Formula	Space group	Theory	Shear modulus [GPa]	Young's modulus [GPa]
CNV$_6$	#15	r²SCAN	89	237
OsPt$_7$Ru$_8$Sc$_{15}$Si	#8	GGA-PBEsol	73	190